DFT results

formula, case, functional, remark, result
substitutional H on an O site (H_O) in amorphous InGaZnO₄ quenched at 270 K/ps, averaged across sites, HSE, a learned potential made the glass; not checked against measurements, "reaction energy per H of filling the vacancy from H2 gas (negative if favourable) (charge 0 when empty and +1 when filled, Fermi level at the conduction band minimum) -0.39 eV; reaction energy per H of filling the vacancy from H2 gas (negative if favourable) (charge +2 when empty and +1 when filled, Fermi level at the conduction band minimum) -0.60 eV"
β-ZrF4(100), "reaction Zr* + 4 F* + 3 Sn(acac)2(g) → Zr vacancy + ZrF(acac)3(g) + 3 SnF(acac)(g) at a top Zr atom (originally bonded to 6 F), 1.54 nm² cell", HSE06-D3(BJ)//r²SCAN+rVV10, r2SCAN+rVV10 missed its lab check on which materials etch, overall reaction energy per atom removed 2.27 eV
HfCl4 adsorbed on bare monoclinic WO3(001), "coverage 0.92 per nm², intact", HSE06-D3//r²SCAN+rVV10, not checked against measurements, adsorption energy (negative if bound) -1.29 eV
CpH adsorbed on Si-terminated TiSi(210) (axes b < c < a), -, rev-vdW-DF2, this method missed its lab check, adsorption energy (negative if bound) -0.98 eV; formation energy (against CH4(g) and H2(g)) 5.02 eV